We ran r²SCAN on Sn$_3$Pd$_4$Sr$_2$ (space group P-62m, #189) and found that its formation energy from the elements is -0.69 eV atom⁻¹.
We ran r²SCAN on PtGe$_2$ (space group Pnnm, #58) and found that its formation energy from the elements is -0.32 eV atom⁻¹.
We ran HSE on Tl$_4$SiS$_4$ (space group Cc, #9) and found that its formation energy from the elements is -0.59 eV atom⁻¹.
We ran r2SCAN+rVV10 on Be2SnSiP4 (space group I-4) and found that its formation energy from the elements is -0.36 eV atom⁻¹.
When MgYbGe (space group Pnma, #62) is calculated with r²SCAN, the formation energy from the elements is -0.66 eV atom⁻¹.
We ran r²SCAN on HfZr2C3 (space group P-3m1) and found that its formation energy from the elements is -1.03 eV atom⁻¹.
We ran GGA-PBEsol on W$_{11}$Ta$_5$ (space group Pm, #6) and found that its formation energy from the elements is -0.09 eV atom⁻¹.
When AuNi$_2$La$_2$ (space group Cmmm, #65) is calculated with r²SCAN, the formation energy from the elements is -0.52 eV atom⁻¹.
When Hf$_3$SiO$_8$ (space group P-43m, #215) is calculated with r²SCAN, the formation energy from the elements is -3.56 eV atom⁻¹.
When IrNi$_4$ (space group I4/m, #87) is calculated with r²SCAN, the formation energy from the elements is 0.01 eV atom⁻¹.
When CoLaSiN (space group P4/nmm, #129) is calculated with r²SCAN, the formation energy from the elements is -0.56 eV atom⁻¹.
We ran r2SCANh on Nb$_4$Na$_2$O$_{11}$ (space group R3c, #161) and found that its formation energy from the elements is -2.82 eV atom⁻¹.
We ran r2SCAN+rVV10 on BeRuMo (space group Ima2, #46) and found that its formation energy from the elements is -0.23 eV atom⁻¹.
We ran r2SCAN+rVV10 on Ge4SeS3 (space group P-1) and found that its formation energy from the elements is -0.26 eV atom⁻¹.
When Dy$_4$S$_3$ (space group R-3m, #166) is calculated with r2SCAN+rVV10, the formation energy from the elements is -1.97 eV atom⁻¹.
When Rh$_6$NbZr (space group Fm-3m, #225) is calculated with r²SCAN, the formation energy from the elements is -0.66 eV atom⁻¹.
We ran r²SCAN on ScY$_2$N$_3$ (space group P-3m1, #164) and found that its formation energy from the elements is -1.98 eV atom⁻¹.
We ran LDA on Bi$_4$In$_4$K$_3$ (space group I4/mmm, #139) and found that its formation energy from the elements is -0.25 eV atom⁻¹.
We ran r²SCAN on Ta$_3$Ca$_2$Na$_2$O$_{10}$ (space group I4/mmm, #139) and found that its formation energy from the elements is -2.97 eV atom⁻¹.
We ran HSE on PaLuO$_4$ (space group P4/mmm, #123) and found that its formation energy from the elements is -3.84 eV atom⁻¹.
When Sc3Ru3BP2 (space group P-62m) is calculated with r²SCAN, the formation energy from the elements is -1.15 eV atom⁻¹.
We ran r²SCAN on Hf6Ni16Ge7 (space group Fm-3m) and found that its formation energy from the elements is -0.60 eV atom⁻¹.
We ran r2SCAN+rVV10 on GaPSe$_2$S$_2$ (space group P222, #16) and found that its formation energy from the elements is -0.38 eV atom⁻¹.
When CaAl2Si2-type Mg$_2$BaAs$_2$ is calculated with r²SCAN, the formation energy from the elements is -1.15 eV atom⁻¹.